{"compound": "α-cristobalite SiO2(101) with 4.9 single silanols per nm²", "system": "band of the O-H stretch of weakly hydrogen-bonded OH bonded to Si (one mode per cell) at the reacting site before the step O-SiMe3* + GaMe3 → O-GaMe2* + SiMe4 (earlier: SiMe3(NMe2) binds at O-H and loses NMe2 as HNMe2), 1.6 nm² cell", "method": "DFT (PBEsol)", "remark": "such values missed their lab check in r2SCAN+rVV10", "harmonic vibrational wavenumber ν̃ [1/cm]": 3601}